Simulation summary

We ran DFT (PBEsol) on GePt4Si3Ti4 (#215) and found that its direction-averaged hole mass m_h (harmonic mean) is 0.725 m0, its VRH shear modulus G is 71.43 GPa, its Hill-averaged Young's modulus is 188.8 GPa, its highest Γ-point phonon frequency of the simulation cell is 361.5 1/cm, its mixing energy relative to TiPtGe and TiPtSi in the F-43m structure is -0.775 meV atom⁻¹ and its polycrystalline Poisson's ratio ν (Hill average) is 0.322.
We ran DFT (PBEsol) on the (11-20) surface of Ge5Si (#156) (slab thickness 4.0 Å, H-passivated) and found that its ionization potential (IP) is 4.95 eV.